Computed values

formula	space group	case	method	remark	principal ¹⁷O hyperfine value (smallest in size) [MHz]	principal ¹⁷O hyperfine value (middle in size) [MHz]	principal ¹⁷O hyperfine value (largest in size) [MHz]	core-polarization part of the isotropic ¹⁷O hyperfine coupling [MHz]
monoclinic HfO2	P21/c	La on Hf's site next to a vacancy of O, charge +2, spin 1/2, on the O site with 3 Hf at a mean 2.08 Å, about C1 symmetry, nucleus: O with 3 Hf at 2.13 to 2.59 Å and 1 O at 2.39 Å, with the most spin	HSE	-	58.5	61.3	-270	95.1
low quartz (silica)	-	aluminum replacing silicon adjacent to arsenic replacing silicon, charge +1, spin 1/2, about C1 symmetry, nucleus: O with 2 Si at 1.59 to 1.63 Å, 2.58 Å from the atom with the most spin	HSE	HSE06, which gave the structure, may spread the hole too far	10.9	11.1	-30.3	11.4